DFT results

[r²SCAN with the gap of HSE06, with independent particles] strontium lead titanium oxide (SrPbTi2O6) in P4/mmm: k (film, λ = 633 nm) = 0.00, n (film, λ = 633 nm) = 2.53